First-principles data

r2SCAN+D4 gives a neutral phosphorus interstitial in As₄GaIn₇P₄ (space group Pmm2) (32-atom cell) a cell spin magnetic moment of 1 μB and a maximum spin magnetic moment on a single atom of 0.181 μB. rVV10 gives a neutral vacant platinum site (site 2 of 2) in Pt₂S₈SnTi (space group P3m1) (36-atom cell) (remark: doubtful: the moment doesn't fit the electron count, so bands are partly filled on this k-mesh) a cell spin magnetic moment of 2.763 μB and a maximum spin magnetic moment on a single atom of 0.426 μB. r2SCAN gives a neutral vacant oxygen site (3-fold site) in As₂FeO₆Sr₂ (space group C2/m) (33-atom cell) a cell spin magnetic moment of 12 μB and a maximum spin magnetic moment on a single atom of 3.500 μB. OFR2 predicts that tantalum incorporated on the lead sublattice in tetragonal lead titanate (space group P4mm) (1 in 8) (remark: doubtful) has a cell spin magnetic moment of 0.111 μB and a maximum spin magnetic moment on a single atom of 0.016 μB. HISS predicts that tellurium incorporated on the iodine sublattice (next to 1 Bi, 4 I, 4 O and 4 Y) in a sheet of BiI₂O₂Y (1 in 8) (remark: doubtful) has a cell spin magnetic moment of 1 μB and a maximum spin magnetic moment on a single atom of 0.653 μB. PBEsol gives Co substituting for Si in Bi4Si3O12 (space group I-43d) (1 in 6) a cell spin magnetic moment of 5 μB and a maximum spin magnetic moment on a single atom of 2.880 μB. HSE06 predicts that aluminum incorporated on the silicon sublattice (site 1 of 2) in C₂HfSi (space group P6₃mc) (8.33% Al) (remark: doubtful: the k-mesh, or the interpolation on it, may be too coarse) has a cell spin magnetic moment of 1 μB and a maximum spin magnetic moment on a single atom of 0.108 μB. r2SCAN predicts that a neutral vacant phosphorus site (site 5 of 5) in AlAs₂Ga₆P₅ (space group Cm) (42-atom cell) has a cell spin magnetic moment of 1 μB and a maximum spin magnetic moment on a single atom of 0.159 μB. r2SCAN predicts that sulfur incorporated on the oxygen sublattice (next to 4 V) in O₇Si₂V₂ (space group Fd3̄m) (1 in 28) has a cell spin magnetic moment of 16 μB and a maximum spin magnetic moment on a single atom of 1.700 μB. RS-DDH gives Sr substituting for La in orthorhombic LaGaO3 (space group Pnma) (1 in 8) a cell spin magnetic moment of 1 μB. WC predicts that potassium incorporated on the bismuth sublattice in rhombohedral bismuth ferrite (space group R3c) (1 in 8) has a cell spin magnetic moment of 1.999 μB and a maximum spin magnetic moment on a single atom of 3.556 μB. AM05 gives mercury incorporated on the thallium sublattice in thallium cadmium chloride (space group Imma) (1 in 6) a cell spin magnetic moment of 0.999 μB and a maximum spin magnetic moment on a single atom of 0.401 μB. TM predicts that beryllium incorporated on the gallium sublattice (6-fold site) in Ga₂GeO₅ (space group Pnnm) (1 in 8) has a cell spin magnetic moment of 1 μB and a maximum spin magnetic moment on a single atom of 0.635 μB. PBEsol gives Al₄CoMn₃ (space group P4/mmm) a cell spin magnetic moment of 26.46 μB and a maximum spin magnetic moment on a single atom of 2.248 μB. PBEsol gives a neutral vacant iridium site in F₆Fr₃Ir (space group Fm3̄m) (40-atom cell) a cell spin magnetic moment of 3 μB and a maximum spin magnetic moment on a single atom of 0.555 μB. PBEsol gives a neutral yttrium interstitial in O₁₂UY₆ (space group R3̄) (38-atom cell) a cell spin magnetic moment of 3 μB and a maximum spin magnetic moment on a single atom of 1.215 μB. optB86b-vdW gives a neutral vacant bismuth site in a sheet of Bi₂S₃Sb₂Te₃ (20-atom cell) (remark: doubtful) a cell spin magnetic moment of 0.220 μB and a maximum spin magnetic moment on a single atom of 0.017 μB. PBEsol+D3(BJ) predicts that a neutral vacant gallium site (site 2 of 2) in Ga₆InP₇ (space group R3) (28-atom cell) (remark: doubtful: the moment doesn't fit the electron count, so bands are partly filled on this k-mesh) has a cell spin magnetic moment of 1.225 μB and a maximum spin magnetic moment on a single atom of 0.162 μB. r2SCAN+D3(BJ)-ATM gives silicon incorporated on the phosphorus sublattice (site 4 of 5) in Al₂In₄NP₅ (space group Pm) (1 in 10) (remark: doubtful: the moment doesn't fit the electron count, so bands are partly filled on this k-mesh) a cell spin magnetic moment of 0.631 μB and a maximum spin magnetic moment on a single atom of 0.153 μB. r2SCAN+D3(BJ) predicts that niobium incorporated on the tungsten sublattice in copper tungstate (space group P2₁/c) (1 in 4) (remark: not the ground state) has a cell spin magnetic moment of 4.994 μB and a maximum spin magnetic moment on a single atom of 0.932 μB. rVV10 predicts that lead incorporated on the indium sublattice in InNi₃ (space group P6₃/mmc) (1 in 6) (remark: doubtful) has a cell spin magnetic moment of 1.893 μB. LDA gives Nb substituting for Cd in zinc-blende CdTe (space group F-43m) (12.5% Nb) a cell spin magnetic moment of 2.926 μB and a maximum spin magnetic moment on a single atom of 1.604 μB. PBEsol predicts that a neutral Ba vacancy in Ba2CdTeO6 (space group Fm-3m) (30-atom cell) has a cell spin magnetic moment of 2 μB and a maximum spin magnetic moment on a single atom of 0.138 μB. r2SCAN gives a neutral vacant scandium site (site 1 of 2) in InN₈Sc₅Y₂ (space group P4/mmm) (32-atom cell) (remark: doubtful: the moment doesn't fit the electron count, so bands are partly filled on this k-mesh) a cell spin magnetic moment of 2.532 μB and a maximum spin magnetic moment on a single atom of 0.348 μB.